compound  space group  method  result
CrO(PO4)  Cc  r2SCAN+U  electron mass (at 4° from c) 34 m_e
C8H8CuN4NaO2Se4  P21/c  r2SCAN+rVV10  electron mass (along b) 9.8 m_e; electron mass (at 34° from [101]) 12 m_e; electron mass (at 20° from [10−1]) 36 m_e
Ac2GeCl2  P-3m1  r2SCAN+rVV10  electron mass (in the ab plane) 0.35 m_e; electron mass (along c) 0.56 m_e
C7H19Cl2N3OPtS  Cc  r2SCAN+rVV10  electron mass (along c) 1.5 m_e; electron mass (normal to the bc plane) 20 m_e
KTP-type thallium titanyl phosphate  -  r²SCAN  electron mass (along c) 2.8 m_e; electron mass (along b) 6.2 m_e; electron mass (along a) 12 m_e
CsIO3 (cesium iodate)  R3m  r²SCAN  electron mass (in the ab plane) 0.72 m_e; electron mass (along c) 0.66 m_e
Ca5GeBi2  Pnma  r2SCAN+rVV10  electron mass (along b) 0.47 m_e; electron mass (along a) 0.81 m_e; electron mass (along c) 1.5 m_e
CsF·2H2O  Pmc21  r2SCAN+rVV10  electron mass (along a) 0.47 m_e; electron mass (along c) 0.51 m_e; electron mass (along b) 0.54 m_e